Calculated properties

DFT-r2SCAN predicts that B6PBi3Sb2 (P3m1) has a formation enthalpy of 0.53 eV atom⁻¹.
DFT-r2SCAN gives Cu6NAsBi2 (Fm-3m) a mean density of states in a window of roughly ±0.2 eV centred on EF of 0.803 states/eV per atom.
GLLB-SC predicts that C10H12N2O8S2 (P-1) (remark: doubtful: the k-points may have missed a band edge, or a crossing of bands) has a calculated VBM–CBM gap of 6.08 eV.
EAM (force field) gives Ti2CoPd (P4/mmm) (remark: without LO-TO splitting) a highest phonon wavenumber at q = 0 (without LO–TO splitting) of 280 cm-1.
MACE-MPA-0 (machine-learned potential) gives Ni3Pd3Ga2 (Pmmm) an atomic volume of 13.3 Å3/atom.
DFT-PBEsol predicts that Tl2WF6 (P-3m1) (on the lattice of Tl2CrF6) has an average nearest-neighbor distance ⟨dNN⟩ of 2.150 Å and an average distance from the W site to its 6 nearest neighbors of 1.959 Å.
DFT-HSE06 gives Mn2Cl2BrI (R3m) (+1% uniaxial strain along [0001], other dimensions held) a magnetization M of 1.67 μB per atom.
DFT-r2SCAN gives CaMgGe2P4 (I-4) a formation enthalpy of -0.46 eV atom⁻¹.
DFT-PBEsol gives Al5N3As2 (I4/mmm) a lowest optical-branch frequency at the BZ center (negative for an imaginary mode) of -243.6 cm-1, a spectral reflectance at 589 nm of 34.88 %, a k at 589 nm of 1.235 and a refractive index at a wavelength of 193 nm of 1.871.
DFT-PBEsol predicts that Cr3BP (Cmcm) (on the lattice of Cr3CP) has a calculated VBM–CBM gap of 0.00 eV.
DFT-PBEsol gives AgHg2LaBi2 (P-3m1) an atomic volume of 25.9 Å3/atom.
DFT-PBEsol gives ScNi4Zn (F-43m) a lowest optical-branch frequency at the BZ center (negative for an imaginary mode) of 105.6 cm-1.
DFT-PBEsol gives Li3AsO4 (P-43n) (+1.5% biaxial strain in the (001) plane) a calculated VBM–CBM gap of 3.78 eV.
PET-OMat-S (machine-learned potential) predicts that Cr3Rh4 (I4/mmm) (+3% biaxial strain in the (001) plane) has an atomic volume of 13.5 Å3/atom.
DFT-r2SCAN gives Hf2Rh (I4/mmm) (on the lattice of Ti2Rh) a mean density of states in a window of roughly ±0.2 eV centred on EF of 0.495 states/eV per atom and a mean Fermi velocity ⟨vF⟩ of 4.606 10⁵ m/s.
BEEF-vdW predicts that CsPrS2 (R-3m) (at 1 GPa) has a magnetization M of 0.50 μB per atom.
DFT-HSE06 predicts that TiZrTaSe6 (P3m1) (+1.5% biaxial strain in the (0001) plane) has a mean density of states in a window of roughly ±0.2 eV centred on EF of 0.309 states/eV per atom.
DFT-PBEsol gives CsZn4N2As (P4/mmm) a VRH shear modulus G of 25.71 GPa, a polycrystalline Young's modulus (Hill) of 67.18 GPa, an elastic stiffness coefficient c11 of 138.2 GPa, an elastic stiffness coefficient c12 of 38.97 GPa, an elastic stiffness coefficient c13 of 23.57 GPa and an elastic stiffness coefficient c33 of 88.17 GPa.
DFT-r2SCAN predicts that Ag2ZnSiS2Te2 (C2) has a photon energy at which the absorption coefficient reaches 10 μm⁻¹ of 2.426 eV, a spectral reflectance at 589 nm of 27.74 %, a refractive index at a wavelength of 589 nm of 3.197, a k at 589 nm of 0.286, a refractive index at a wavelength of 193 nm of 2.035 and a k at 193 nm of 1.926.
HSE06+D3 gives C4H8N2O2Se (P-1) (-1.5% uniaxial strain along [010]) a calculated Eg^dir of 3.499 eV, a reciprocal of the direction-averaged inverse hole effective mass of 3.786 m₀ and a stress along the uniaxial loading direction (positive for tension) of -0.107 GPa.
rev-vdW-DF2 predicts that Zr3Rh2PdAlIn2 (Amm2) (+2% biaxial strain in the (001) plane, other dimensions held) has a mean density of states in a window of roughly ±0.2 eV centred on EF of 0.559 states/eV per atom.
DFT-HSE06 gives V2CoIrSi2 (P-4m2) (on the lattice of Nb2CoIrSi2) an average nearest-neighbor distance ⟨dNN⟩ of 2.467 Å and an average distance from the V site to the atoms in its nearest-neighbour shell of 2.696 Å.
DFT-r2SCAN predicts that CsLiZrF6 (P312) (-1.5% biaxial strain in the (0001) plane) has a reciprocal of the direction-averaged inverse hole effective mass of 2.256 m₀, an E_strain of 1.853 meV/atom and an avg. in-plane stress (+ = tension) of -0.789 GPa.
PET-OMat-S (machine-learned potential) gives Co3AsO8 (R-3m) (at 20 GPa) an atomic volume of 9.2 Å3/atom.
DFT (LDA) gives AlAuB4 (P6/mmm) (on the lattice of MgAuB4) a mean density of states in a window of roughly ±0.2 eV centred on EF of 0.143 states/eV per atom.
DFT-PBEsol gives BaSrCa4P2As2 (I4mm) (remark: without LO-TO splitting) a highest phonon wavenumber at q = 0 (without LO–TO splitting) of 333 cm-1.
PET-OMat-S (machine-learned potential) predicts that Pd2NiSi2 (P3m1) has a lowest optical-branch frequency at the BZ center (negative for an imaginary mode) of 54.15 cm-1.
DFT-r2SCAN predicts that MgHf2Ni9 (P4/mmm) (+1.6% biaxial strain in the (001) plane) has a mean density of states in a window of roughly ±0.4 eV centred on EF of 0.598 states/eV per atom, a near-EF spin polarization of -38.70 %, a max. atomic spin moment ms of 0.525 μ_B and an avg. in-plane stress (+ = tension) of 3.729 GPa.
DFT (LDA) predicts that Nb2Ge (I4/mcm) has a mean density of states in a window of roughly ±0.2 eV centred on EF of 0.699 states/eV per atom.
TM gives TiMnGaC (P-6m2) a calculated VBM–CBM gap of 0.00 eV.
DFT-PBEsol gives LaInOSe2 (P4/nmm) a me* of 1.08 m₀.
mTASK gives In2AlGa5P6Bi2 (Pm) a calculated VBM–CBM gap of 0.00 eV.